Computed values

We ran PET-OMat-S (machine-learned potential) on trigonal Pb2Zn2S3Se (P3m1) and found that its formation energy is -0.5 eV atom⁻¹.
When monoclinic YGa2Al3N6 (Cm) is calculated with PET-MAD-S 1.6 (machine-learned potential), the formation energy is -1.3 eV atom⁻¹.
When monoclinic ordered NiP0.5As0.5 (C2/m) is calculated with GGA-PBE (remark: doubtful: it includes the strain energy of another functional's geometry), the formation energy is -0.3 eV atom⁻¹.
We ran MACE-MPA-0 (machine-learned potential) on BaIn2SnO6 (P4/mmm) and found that its formation energy is -1.5 eV atom⁻¹.
When orthorhombic ordered PdIn0.5Al1.5 (Fmm2) is calculated with optB88-vdW (remark: doubtful: it includes the strain energy of another functional's geometry), the formation energy is -0.5 eV atom⁻¹.
We ran rev-vdW-DF2 on hexagonal GeZnSSe (P-6m2) and found that its formation energy is -0.2 eV atom⁻¹.
When tetragonal PZT 50/50 (P4/mmm) is calculated with vdW-DF2 (remark: doubtful: it includes the strain energy of another functional's geometry), the formation energy is -2.7 eV atom⁻¹.
When trigonal CaLa2Sc (P-3m1) is calculated with GGA-PBE, the formation energy is 0.1 eV atom⁻¹.
When BaSrZrTiO6 (P42/mmc) is calculated with r²SCAN, the formation energy is -3.5 eV atom⁻¹.
We ran rev-vdW-DF2 on Sn2Pb2SSe3 (Pm) and found that its formation energy is -0.5 eV atom⁻¹.
When monoclinic ordered Ge0.375Si0.625 (Pm) is calculated with GGA-PBE, the formation energy is 0.0 eV atom⁻¹.
We ran SevenNet-l3i5 (machine-learned potential) on orthorhombic tin monoxide (Pmn21) (remark: doubtful: it includes the strain energy of another functional's geometry) and found that its formation energy is -1.2 eV atom⁻¹. When SnO (tetragonal, P4/nmm) is measured, the formation enthalpy is -286 kJ/mol.
When B2 PtMn is calculated with WC (remark: not the ground state), the formation energy is -0.2 eV atom⁻¹.
We ran PET-OMAD-S (machine-learned potential) on PbSnC2 (P-4m2) and found that its formation energy is 1.1 eV atom⁻¹.
When trigonal Ti3Ta3Al2C4 (P3m1) is calculated with WC (remark: doubtful: it includes the strain energy of another functional's geometry), the formation energy is -0.8 eV atom⁻¹.
We ran MACE-MPA-0 (machine-learned potential) on Zr4CoHg (I422) and found that its formation energy is -0.1 eV atom⁻¹.
We ran BLYP on tetragonal Ti2BiAlO6 (P4/mmm) (remark: doubtful: it includes the strain energy of another functional's geometry) and found that its formation energy is -2.2 eV atom⁻¹.
When rhombohedral Zr3Ge3N8 (R3) is calculated with PET-OMAD-S (machine-learned potential) (remark: doubtful: it relaxed to a cell whose proportions differ from the given one's by over 8%), the formation energy is -0.7 eV atom⁻¹.
When rhombohedral Co4NiSi10 (R-3m) is calculated with LDA (remark: doubtful: it includes the strain energy of another functional's geometry), the formation energy is -0.5 eV atom⁻¹.
When rhombohedral RuFe3Sn4 (R3) is calculated with PET-OMat-S (machine-learned potential), the formation energy is 0.2 eV atom⁻¹.
When monoclinic BaSrBi4O12 (P2/m) is calculated with MACE-MPA-0 (machine-learned potential), the formation energy is -1.5 eV atom⁻¹.
We ran GGA-PBEsol on monoclinic Pt2Ni2GeSi3 (Pm) (remark: doubtful: it includes the strain energy of another functional's geometry) and found that its formation energy is -0.6 eV atom⁻¹.
We ran GGA-PBEsol on KCeTiO4 (P4/nmm) and found that its formation energy is -3.0 eV atom⁻¹.
When hexagonal ordered Pd2Ge0.5Si0.5 (P-6m2) is calculated with r2SCAN+rVV10 (remark: doubtful: it includes the strain energy of another functional's geometry), the formation energy is -0.4 eV atom⁻¹.